Computed values

crystal  symmetry  case  theory  remark  result
Cu3Sc2AlSiSe8  P-4, No. 81  -  r²SCAN  -  ΔH_mix relative to Cu3Sc3SiSe8 (P-4) and Cu3Al3SiSe8 (P-4) 2.329 meV/atom
In5Te2Se2S  R3m, No. 160  point defect P_S, 1/4 substitution  PBEsol  -  energy of substitution 0.5 eV
AcAt3 (0001) surface  P63/m, No. 176  4.9 Å thin film  HSE06  -  nearest-neighbor distance averaged over all atoms 3.416 Å; extent of the slab's atomic coordinates along the surface normal 3.903 Å; smallest interatomic separation 3.416 Å
ScAg3AsPO8  Cm, No. 8  -  HSE06  doubtful: the cell and its end members may not have kept one structure  ΔH_mix relative to ScAg3As2O8 (C2/m) and ScAg3P2O8 (C2/m) 3.957 meV/atom
Sr2HfTe4 (strontium hafnium telluride)  Pbam, No. 55  (010) slab, 13.1 Å thin film  TASK  -  calculated E_gap 1.7 eV
K2PdSe2 (potassium palladium selenide)  C2/m, No. 12  point defect I_Se, 1/14 substitution  HSE06  -  calculated largest eigenvalue gap in the neighborhood of the Fermi level 1.439 eV; calculated energy separation between the highest filled and lowest empty states 0.000 eV
hexagonal LaH3O3  -  point defect Li_i⁰, periodic cell with 28 atoms  PBEsol  doubtful: the cell isn't fully relaxed  total spin moment per cell 1 μB; maximum site-projected spin moment 0.029 μB
L12 TiCo3  -  point defect Ca_Ti, 1/8 substitution  r²SCAN  doubtful  lattice parameter a 3.620 Å; mean dopant–neighbour distance over the 12 closest atoms 2.649 Å; ΔV/V (per-atom volumes) 2.890 %
intermetallic TaIr2  Pnma, No. 62  -  HSE06  -  near-Fermi-level density of states (DOS, window half-width ≈ 0.4 eV) 0.340 states/eV per atom
LiLa2FeO6 (lithium lanthanum iron oxide)  R-3, No. 148  point defect Sr_La, 1/8 substitution  HSE06  not the ground state  calculated largest eigenvalue gap in the neighborhood of the Fermi level 2.245 eV; calculated energy separation between the highest filled and lowest empty states 0.000 eV; total spin moment per cell 13 μB; maximum site-projected spin moment 2.742 μB
Zr8CN2 (010) surface  C2/m, No. 12  7.7 Å thin film  r²SCAN+D3(BJ)  -  WF 3.0 eV
Ra2ZrSnO6  Fm-3m  K substituting for Ra, 1 in 8  r²SCAN  -  energy of substitution 4.4 eV
TaMoS4  P-6m2  I substituting for S (next to 3 Mo), 1 in 16  optB88-vdW  -  near-Fermi-level density of states (DOS, window half-width ≈ 0.4 eV) 0.430 states/eV per atom
MgZn2-type BaMg2 (10-10) surface  -  11.3 Å thin film  LDA  doubtful: it includes the strain energy of another functional's geometry  specific surface energy 0.7 J m⁻²
intermetallic FePt8  I4/mmm, No. 139  -  PBEsol  -  magnetic moment per atom 0.5 Bohr magnetons per atom
intermetallic La5Co2Sn  Fmmm, No. 69  point defect Ru_Co, 1/8 substitution  HSE12s  -  near-Fermi-level density of states (DOS, window half-width ≈ 0.4 eV) 0.812 states/eV per atom
Ba2PtSi (barium platinum silicide)  R3m, No. 160  (11-20) slab, 4.3 Å thin film  PBEsol  -  specific surface energy 0.6 J m⁻²
NaLiTe (sodium lithium telluride)  Pnma, No. 62  (010) slab, 4.6 Å thin film  PBEsol  -  specific surface energy 0.4 J m⁻²
intermetallic Mg5Pt6Al  Immm, No. 71  point defect Ni_Pt (13-fold site), 1/12 substitution  rMS-RPBEl  -  near-Fermi-level density of states (DOS, window half-width ≈ 0.4 eV) 0.238 states/eV per atom
Sc3Ir2Zn  P4/mmm  (110) surface, 4.5 Å film  HSE06  -  WF 3.5 eV
HfSnSSe3  -  free-standing 2D crystal  LAK  -  CBM depth below vacuum 5.2 eV
BaBOF3  P21/c, No. 14  point defect Ge_B, 1/8 substitution  r²SCAN  doubtful: the cell isn't fully relaxed  total spin moment per cell 1 μB; maximum site-projected spin moment 0.168 μB
AlGa3Te2SSe  Cm, No. 8  -  LDA  -  hole conductivity effective mass (directional harmonic mean) 0.308 m_0
intermetallic YSc7  Fm-3m, No. 225  point defect Va_Y⁰, periodic cell with 32 atoms  HSE06  -  near-Fermi-level density of states (DOS, window half-width ≈ 0.4 eV) 1.479 states/eV per atom